{"formula": "CH2 adsorbed on Mo(110) precovered with 1.1 PhMe per nm²", "case": "1.75 nm² surface supercell", "xc": "rev-vdW-DF2", "nearest-neighbour C_ads–Mo_surf distance [Å]": 2.20, "nearest-neighbour H_ads–Mo_surf distance [Å]": 2.01, "longest C–H bond in the adsorbed species [Å]": 1.16}